First-principles data

Formula	Symmetry	Case	Functional	K0 [GPa]
potassium copper bromide KCuBr2	Pa-3	treated as non-magnetic	DFT (r2SCAN)	10